amorphous Zr2Al2O7, reaction Zr-O + H2O → Zr-OH + H-O of one molecule with one Zr-O bond, at one 2.06 Å bond picked as typical, with the attacked Zr bonded to 8 O, and the leaving O to 3 Zr at angles of 111° and 121° to the bond by r2SCAN+rVV10 (remark: not checked against measurements; a learned potential made the glass; other bonds change too; the search is unsure in glasses with a metal) -> initial-state energy (molecule next to the bond) referenced to the free gas and the bare glass 0.67 eV
bare TiN(100) slab, reaction SiMe(NMe2)3 → C7H20N3Si* + H* (by C-H scission, with the H going to the surface's N; SiMe(NMe2)3 = tris(dimethylamino)(methyl)silane), lateral cell area: 1.16 nm² by rev-vdW-DF2//r2SCAN+rVV10 (remark: not checked against measurements) -> energy of the adsorbed products relative to the separated reactants -0.07 eV
hydroxylated monoclinic HfO₂(1̄11) surface (2.3 terminal OH/nm², 2.3 bridging OH/nm²), surface O atom (bonded to 2 Hf, and to C of the adsorbate; 0.4 Å below the adsorbate-free surface's top heavy atom) beside reacted CF2 (split into CHF (with H from the slab, on O) and F (on Hf)), at a coverage of 0.76/nm² by r2SCAN on r2SCAN+rVV10 geometries (remark: other products may be lower; less sure, as electrons probably drifted into a level that the hole pulls down) -> QTAIM charge of O in the presence of the core hole, including the hole's charge -0.75 e
SiH₃OC(CH₃)(CHC(CH₃)(O))(a) fragmentation to acac(a) + SiH₃(a) on (011)-oriented IrSi with a terminating layer of Si (axes chosen so that b < a < c), acac: acetylacetonate by harmonic transition-state theory on rev-vdW-DF2 (remark: this method missed its lab check on barriers; the path may rise further; it probably has a faster way to split; only an estimate, as no saddle converged; further bonds break past the saddle) -> log10 kb (s⁻¹ per site, unit coverages) at 300 °C -5.6, log10 of the reactive uptake coefficient per gas-surface collision at T = 300 °C 0.0
adsorbed Cl atom on the bare (0001) surface of cobalt, surface coverage 1.19 /nm² by vdW-DF2 (remark: the same calculation in r2SCAN+rVV10 missed its lab check) -> electronic adsorption energy ΔE_ads, exothermic negative -3.19 eV, adsorption energy referenced to half a gas-phase Cl₂ molecule -2.05 eV
methyl-functionalized amorphous SiO₂ (model of SiOCH) with 2.8 Si-CH₃/nm² and 1.4 OH/nm², reaction [C4H10O3Si]H* + Ru(EtCp)2 → [C4H10O3Si]Ru(EtCp)* + EtCpH (Ru(EtCp)2 = bis(ethylcyclopentadienyl)ruthenium) at a full inhibitor layer of butyltrihydroxysilane (bound by Si(nBu)(OH)3 → SiC4H11O3* + H*; 2.8 per nm²), less one molecule per cell,, lateral cell area: 1.45 nm² by optB88-vdW//r2SCAN+rVV10 (remark: not checked against measurements; an unconfirmed saddle; one patch of a glass that a learned potential made; the slab may have a lower form) -> transition-state energy relative to the separated reactants 0.47 eV, reaction barrier from the adsorbed state 1.66 eV
gas-phase reaction PMe2Cl → PMe2 + Cl by a collision-limit estimate on ωB97M-V//PBE0-D3(BJ) (remark: not checked against measurements) -> log₁₀ of the upper-bound high-pressure-limit rate coefficient in s⁻¹ at 200 °C -23.0, log₁₀ of the upper-bound high-pressure-limit rate coefficient in s⁻¹ at 300 °C -16.0, log₁₀ of the upper-bound high-pressure-limit rate coefficient in s⁻¹ at 400 °C -11.2
amorphous Si3N4 with 4.3 NH2 and 4.3 NH per nm², reaction [C4H7O2]* + MoCl5 → Cl* + [C4H7O2]MoCl4 at a full inhibitor layer of butanoic acid (bound by nPrCOOH + NH2* → C4H7O2* + NH3; 4.3 per nm²), less one molecule per cell,, 1.16 nm² cell, gas at 10 Pa by transition-state theory on rev-vdW-DF2//r2SCAN+rVV10 (remark: not checked against measurements; an unconfirmed saddle; its edge-sharing tetrahedra may be unusually reactive; one patch of a glass that a learned potential made; the separated products may be too high; the slab has a lower form; with estimated vibrations) -> log10 of net reaction events per site per second at 250 °C, disregarding competing reactions -14.8, log10 of net reaction events per site per second at 400 °C, disregarding competing reactions -12.0, log10 of net reaction events per site per second at 550 °C, disregarding competing reactions -10.1